Within rSCAN, hexagonal Co2Si (No. 194) (under an applied pressure of 16 GPa) is found to have a N(E) within ~0.2 eV of EF of 0.678 states/eV per atom.
rhombohedral Hf5C2N3 (No. 166) was studied in DFT-PBEsol, where its N(E) within ~0.2 eV of EF equals 0.223 states/eV per atom.